Calculated properties

Formula	Symmetry	Theory	Remark	Result
PtTa2O6	P42/mnm, #136	WC	doubtful: a missing or small moment may come from starting with too little spin, or none	average DOS within approximately ±0.4 eV of the Fermi level 0.433 states/eV per atom
Sn5Ge4Si	Cm, #8	HSE	doubtful: it includes the strain energy of another functional's geometry	formation enthalpy 0.1 eV atom⁻¹